| Crystal | Symmetry | Theory | Remark | Magnetic moment [μB/atom] |
|---|---|---|---|---|
| α-Dy2S3 | - | r2SCAN meta-GGA | 4f moments left out | 0.00 |
| Al3LiGeSb2 | P3m1 | r2SCAN meta-GGA | - | 0.00 |
| rhodium telluride Rh2Te5 | P-1 | r2SCAN+rVV10 | - | 0.00 |
| thallium niobium selenide Tl3NbSe4 | I-43m | r2SCAN+rVV10 | - | 0.00 |
| Al4GeSiTe2 | Cm | r2SCAN+rVV10 | - | 0.00 |
| Mg3K6H4F8 | I-4m2 | r2SCAN meta-GGA | - | 0.00 |
| Tb-Mg-Ga-Al compound Tb4MgGa6Al6 | Im-3m | r2SCAN meta-GGA | 4f moments left out | 0.00 |
| potassium vanadium chloride KVCl6 | R-3 | r2SCAN+rVV10 | - | 0.00 |
| tungsten silicide WSi2 | C222 | DFT (PBEsol) | - | 0.00 |
| Y-Au compound YAu2 | I4/mmm | r2SCAN meta-GGA | - | 0.00 |
| Sn3Hf6SiO20 | P2/c | HSE06 hybrid DFT | - | 0.00 |
| Tm6BiO12 | R-3 | r2SCAN meta-GGA | 4f moments left out | 0.05 |
| barium gallium oxide Ba5Ga6O14 | Cmc2_1 | r2SCAN meta-GGA | - | 0.00 |
| Ir2Al2Sr3BaSbAsO6 | P4mm | r2SCAN meta-GGA | - | 0.00 |
| barium magnesium nickel oxide BaMgNi2O6 | R-3 | r2SCAN meta-GGA | - | 0.00 |
| Pb2TiGeO6 | Fm-3m | HSE06 hybrid DFT | - | 0.00 |